Computed values

bare Cu(111) slab, Al atom (in AlCl2; bonded to 2 Cl, and to 3 Cu of the surface) of the adsorbed product of the step AlCl3 → AlCl2* + Cl*, adsorbed at an areal density of 1.14/nm² by r2SCAN+rVV10 (remark: the product may have lower forms) → smallest bonded Al–Cl distance 2.10 Å, max. Al-Cl bond distance 2.18 Å, shortest Al–Cu_surf bond distance 2.42 Å, longest adsorbate–surface Al–Cu bond 2.86 Å, height relative to the topmost heavy atom of the surface before adsorption 2.0 Å
α-cristobalite SiO2(101) surface carrying 4.9 Si-H per nm², Al atom (bonded to 3 Cl, and to O of the surface) of intact adsorbed AlCl3, adsorbed at an areal density of 0.61/nm² by r2SCAN+rVV10 → smallest bonded Al–Cl distance 2.10 Å, max. Al-Cl bond distance 2.11 Å, adsorbate–substrate bond distance d(Al–O) 1.98 Å, height relative to the topmost heavy atom of the surface before adsorption 2.1 Å